Q: What does GGA-PBEsol give for In4GeS3 [I4/mmm] (ε = +2% along [100], all other strain components zero)?
A: The average DOS within approximately ±0.2 eV of the Fermi level is 0.256 states/eV per atom, the elastic strain energy is 2.761 meV atom⁻¹ and the uniaxial stress (tension positive) is 2.039 GPa.

Task: estimate the TASK result for MnCoF6 [R-3] (remark: not the ground state).
Answer: net magnetization 0.8 Bohr magnetons per atom

Task: estimate the OFR2 result for Mg2Pd3Ga [P-3m1].
Answer: volume 15 Å3/atom

Q: What does r²SCAN give for ordered Mg0.5Zn0.5Te [P-31m]?
A: The average DOS within approximately ±0.4 eV of the Fermi level is 0.202 states/eV per atom.

Task: estimate the r²SCAN result for ordered In0.4Ga0.6Sb0.6As0.4 [R3m].
Answer: volume 29 Å3/atom

Q: What does r2SCAN+rVV10 give for ordered MoS0.5Se1.25Te0.25 [P3m1]?
A: The volume is 20 Å3/atom.

Task: estimate the HSE06+D3(BJ) result for BaBi2O4 [C2/m].
Answer: theoretical E_g^dir 3.705 eV

Q: What does r²SCAN give for CsNbTeO6 [P312]?
A: The ΔE_f is -2.0 eV/atom.

Q: What does MACE-MPA-0 (machine-learned potential) give for In3AuO6 [P-1]?
A: The bulk modulus B_0 is 138 GPa.

Task: estimate the r²SCAN result for RbCdAs [P4/nmm] (same cell size and shape as KCdAs).
Answer: theoretical E_g^dir 0.779 eV

Q: What does HSE give for Hg4Se3S [Amm2]?
A: The volume is 30 Å3/atom.

Task: estimate the r2SCAN+D3(BJ) result for In2Se5S [P1].
Answer: volume 28 Å3/atom